We ran r²SCAN on LaScPd2Zn2 (#164) and found that its palladium 4d occupation number per atom is 9.4, its barycentre of the filled part of the Pd 4d band referenced to the Fermi energy is -3.32 eV, its zinc 3d occupation number per atom is 9.9 and its barycentre of the filled part of the Zn 3d band referenced to the Fermi energy is -7.35 eV.
We ran r²SCAN+rVV10 on TlMg2In2Cl7 (C2/m) and found that its chlorine 3p occupation number per atom is 5.6 and its centroid of the occupied Cl 3p PDOS (E_VBM = 0) is -2.55 eV.
We ran r²SCAN on LaZr2Zn9 (R-3m) and found that its zinc 3d occupation number per atom is 10 and its barycentre of the filled part of the Zn 3d band referenced to the Fermi energy is -7.45 eV.
When NbRuAs (#189) is calculated with r²SCAN, the niobium 4d occupation number per atom is 4.3, the barycentre of the filled part of the Nb 4d band referenced to the Fermi energy is -2.96 eV, the ruthenium 4d occupation number per atom is 7.3, the barycentre of the filled part of the Ru 4d band referenced to the Fermi energy is -2.94 eV, the arsenic 4s occupation number per atom is 1.4 and the barycentre of the filled part of the As 4s band referenced to the Fermi energy is -12.95 eV.
We ran r²SCAN on Mn2Fe2IrPtAl2 (#115) and found that its manganese 3d occupation number per atom is 5.6, its barycentre of the filled part of the Mn 3d band referenced to the Fermi energy is -3.04 eV, its iron 3d occupation number per atom is 6.8, its barycentre of the filled part of the Fe 3d band referenced to the Fermi energy is -2.43 eV, its iridium 5d occupation number per atom is 8.2 and its barycentre of the filled part of the Ir 5d band referenced to the Fermi energy is -3.40 eV.
When Zr3NiRhCuAl3 (#174) is calculated with r²SCAN, the zirconium 4d occupation number per atom is 3.0, the barycentre of the filled part of the Zr 4d band referenced to the Fermi energy is -2.33 eV, the nickel 3d occupation number per atom is 8.9, the barycentre of the filled part of the Ni 3d band referenced to the Fermi energy is -2.33 eV, the rhodium 4d occupation number per atom is 8.3 and the barycentre of the filled part of the Rh 4d band referenced to the Fermi energy is -3.29 eV.
When GdPdZn (#189) is calculated with r²SCAN, the gadolinium 5d occupation number per atom is 2.3, the barycentre of the filled part of the Gd 5d band referenced to the Fermi energy is -2.36 eV, the gadolinium 4f occupation number per atom is 7.1, the barycentre of the filled part of the Gd 4f band referenced to the Fermi energy is -5.41 eV, the palladium 4d occupation number per atom is 9.3 and the barycentre of the filled part of the Pd 4d band referenced to the Fermi energy is -3.49 eV.
We ran r²SCAN+rVV10 on C14H14B2N2O12Pt (#2) and found that its nitrogen 2p occupation number per atom is 2.9, its centroid of the occupied N 2p PDOS (E_VBM = 0) is -6.79 eV, its hydrogen 1s occupation number per atom is 0.5, its centroid of the occupied H 1s PDOS (E_VBM = 0) is -7.09 eV, its platinum 5d occupation number per atom is 8.4 and its centroid of the occupied Pt 5d PDOS (E_VBM = 0) is -1.79 eV.